Computed values

With HSE06 on r²SCAN geometries, we obtain for a Zn atom (bonded to 5 O at 1.98 to 2.15 Å) in amorphous-phase InGaZnO4 (quenched structure 6, no defects) (remark: such values missed their lab check; a learned potential made the glass) a ⁶⁷Zn C_Q of 15.7 MHz.
With rev-vdW-DF2, we obtain for Zn in place of one Si atom 2.7 Å below the Si-terminated hexagonal MoSi2(10-11) surface (remark: this method missed its lab check on pure metals) a Zn_Si defect formation energy with chemical potentials from solid Zn and solid Si of 0.85 eV and a ΔE_seg (this site minus the equivalent site at 4.5 Å depth) of -0.03 eV.
Calculations on H⁺ release from aqueous [Au(OH)2(H2O)2]⁺ to form dissolved [Au(OH)3(H2O)] with PBE0-D3(BJ)/SMD//B3LYP-D4 with 12 explicit outer waters (remark: the same calculation in ωB97M-V/SMD missed its lab check; the method's mean absolute error on like measurements is 2.2 log units) yield an acid dissociation exponent at 25 °C of 1.5.
Calculations on an unsupported (110) nanosheet comprising 6 cationic layers of t-HfO2 (P42/nmc) (1 adsorbed HCl per face per 26 Å² surface unit cell, indices based on a 3.6 × 3.6 × 5.2 Å unit cell) with HSE06 on r²SCAN+rVV10 geometries (remark: not checked against measurements; the film left that phase as it relaxed, and what it became depends on the search; sensitive to the arrangement of H) yield a magnitude of the vacuum-level step across the film of 0.00 eV.